Calculated properties

formula, symmetry, system, method, remark, result
TiV2NbO8, Pm, +4.5% shear strain between [010] and [100], DFT (PBE), "doubtful: the cells may differ in a second way, such as a distortion that only some of them made, so their differences needn't come from the stated change", shortest distance from Ti to its first shell of neighbours 1.878 Å; longest distance from Ti to its first shell of neighbours 1.976 Å
monoclinic TiNbMo4, P2/m, -, r2SCAN meta-GGA, -, shortest distance from Ti to its first shell of neighbours 2.724 Å; longest distance from Ti to its first shell of neighbours 3.150 Å
HfTi7Si8, Pm, -, DFT (PBEsol), -, shortest distance from Ti to its first shell of neighbours 2.532 Å; longest distance from Ti to its first shell of neighbours 2.787 Å
Ti4Nb4C5, Cm, -, DFT (PBEsol), -, shortest distance from Ti to its first shell of neighbours 2.095 Å; longest distance from Ti to its first shell of neighbours 2.139 Å
TiGeSi, C2/c, -, DFT (PBE), -, shortest distance from Ti to its first shell of neighbours 2.595 Å; longest distance from Ti to its first shell of neighbours 2.871 Å
monoclinic Hf2TiIrSi4, Pm, -, r2SCAN meta-GGA, -, shortest distance from Ti to its first shell of neighbours 2.598 Å; longest distance from Ti to its first shell of neighbours 2.811 Å
Hf3ZrTi2N6, Pm, -, DFT (PBE), -, shortest distance from Ti to its first shell of neighbours 2.170 Å; longest distance from Ti to its first shell of neighbours 2.259 Å
monoclinic Zr3TiO6Se2, Pm, -, r2SCAN meta-GGA, -, shortest distance from Ti to its first shell of neighbours 1.906 Å; longest distance from Ti to its first shell of neighbours 2.068 Å
monoclinic TiTa2NbC4, Cm, -, DFT (PBEsol), -, shortest distance from Ti to its first shell of neighbours 2.185 Å; longest distance from Ti to its first shell of neighbours 2.192 Å
monoclinic Pb3ZrTi2O9, Pm, -, DFT (PBEsol), -, shortest distance from Ti to its first shell of neighbours 1.751 Å
Ti3TaNb2C6, P2/m, -, r2SCAN meta-GGA, -, shortest distance from Ti to its first shell of neighbours 2.173 Å; longest distance from Ti to its first shell of neighbours 2.222 Å
baddeleyite-type TiO2, -, -, r2SCAN meta-GGA, -, shortest distance from Ti to its first shell of neighbours 1.877 Å; longest distance from Ti to its first shell of neighbours 2.195 Å
WTiMo2Te8, Pm, -, PBE+D3(BJ), -, shortest distance from Ti to its first shell of neighbours 2.717 Å; longest distance from Ti to its first shell of neighbours 2.942 Å
monoclinic TiSn2Se6, C2/m, -, PBE+D3(BJ), -, shortest distance from Ti to its first shell of neighbours 2.584 Å; longest distance from Ti to its first shell of neighbours 2.587 Å
monoclinic TiVGeSi3, C2, -, DFT (PBE), -, shortest distance from Ti to its first shell of neighbours 2.538 Å; longest distance from Ti to its first shell of neighbours 2.800 Å
Na2TiO3, C2/c, -, DFT (PBEsol), -, shortest distance from Ti to its first shell of neighbours 1.972 Å; longest distance from Ti to its first shell of neighbours 2.011 Å
monoclinic ZrTiSiGe, Pm, -, DFT (PBEsol), -, shortest distance from Ti to its first shell of neighbours 2.572 Å; longest distance from Ti to its first shell of neighbours 2.904 Å
monoclinic Ti2V2Si3Ge, Pm, -, r2SCAN meta-GGA, -, shortest distance from Ti to its first shell of neighbours 2.495 Å; longest distance from Ti to its first shell of neighbours 2.804 Å
TiMoPt2Ni2, C2/m, -, DFT (PBE), -, shortest distance from Ti to its first shell of neighbours 2.697 Å; longest distance from Ti to its first shell of neighbours 2.823 Å
monoclinic TiMo2NiGe8, Pm, -, DFT (PBE), -, shortest distance from Ti to its first shell of neighbours 2.617 Å; longest distance from Ti to its first shell of neighbours 2.755 Å